First-principles data

Crystal & Symmetry & Theory & Remark & Formation energy from the elements [eV per atom] \\
\hline
rhombohedral Cs4PtPdF12 & R-3m & SCAN & doubtful: it includes the strain energy of another functional's geometry & -2.40 \\